{"formula": "a Si dangling bond (backed by three C) with added NH2 near the interface of Al2O3 on 4H-SiC(0001)", "case": "0.9 Å into the 4H-SiC from interface 1, the Si face, (0001), of 4H-SiC against Al2O3", "xc": "r2SCAN", "remark": "one site in one model; the site was built around H, so may be tight; a lower structure may be missing; the passivant also bonds to other atoms; its depth differs with its charge; not checked against measurements", "E_bind (>0 = bound) relative to free NH₂•, charge 0 before and after [eV]": 3.77, "binding energy (positive if bound) relative to a free NH2 radical (Fermi level at the VBM of 4H-SiC) [eV]": 2.63, "binding energy (positive if bound) relative to a free NH2 radical (Fermi level at mid-gap of 4H-SiC) [eV]": 3.77, "binding energy (positive if bound) relative to a free NH2 radical (Fermi level at the CBM of 4H-SiC) [eV]": 3.29}
{"formula": "Si4O5N2 on Si(001)", "case": "Si dangling bond (backed by three Si, a centre of the Pb family) with added NH2 near the interface, 0.9 Å into the Si from interface 1", "xc": "r2SCAN", "remark": "one site in one model; the site was built around H, so may be tight; a lower structure may be missing; not checked against measurements", "E_bind (>0 = bound) relative to free NH₂•, charge 0 before and after [eV]": 2.44, "binding energy of NH₂ (positive for bound) referenced to the free NH₂ radical, EF at the valence-band maximum of Si [eV]": 2.44, "NH₂-radical binding energy, positive if bound, Fermi level at the gap center of Si [eV]": 2.44, "binding energy relative to an isolated NH₂ radical (positive if bound), EF at the Si conduction-band minimum [eV]": 2.44}
{"formula": "a C dangling bond (backed by three C, a C on a Si site of the top layer) with added NH2 near the interface of SiO2 on the polar faces of 4H-SiC (model 4)", "case": "1.1 Å into the 4H-SiC from interface 1, the Si face, (0001), of 4H-SiC against SiO2", "xc": "HSE06", "remark": "one site in one model; the site was built around H, so may be tight; a lower structure may be missing; the defect moves or rebonds away from this site; its depth differs with its charge; not checked against measurements", "E_bind (>0 = bound) relative to free NH₂•, charge +1 before and after [eV]": 2.30, "binding energy (positive if bound) relative to a free NH2 radical (Fermi level at the VBM of 4H-SiC) [eV]": 2.30}
{"formula": "a Ga dangling bond (backed by three N) with added NH2 near the interface of Si3N4 on the polar faces of GaN", "case": "0.6 Å into the GaN from interface 1, the Ga face, (0001), of GaN against Si3N4", "xc": "HISS", "remark": "one site in one model; the defect moves or rebonds away from this site; the site was built around H, so may be tight; a lower structure may be missing; the passivant also bonds to other atoms; its depth differs with its charge; not checked against measurements", "Eb(NH₂) relative to the isolated NH₂ radical, Eb > 0 if bound, EF = EC of GaN [eV]": 3.36}